Formula; Case; Method; Remark; Result
w-aluminium nitride; C–Y complex (C_N–Y_Al), charge +3, atom: Al with 4 N at 1.81 to 2.28 Å and 1 C at 1.99 Å, 2.0 Å from the defect; DFT-r2SCAN; -; "Bader charge of Al (ground state) 2.39 e; change in the Bader charge of Al (from the perfect crystal) -0.01 e"
clean amorphous Al2O3 surface; "surface Al atom (bonded to 4 O; 2.4 Å below the adsorbate-free surface's top heavy atom) beside reacted ZnEt2 (split into C2H5Zn (on O) and C2H5 (on Al)), coverage 0.90 per nm²"; r2SCAN on r2SCAN+rVV10 geometries; "one small patch, and a learned potential made the glass; other products may be lower"; "Bader charge of Al (ground state) 2.48 e; Bader charge of Al (with the core hole, counting its charge) 2.93 e"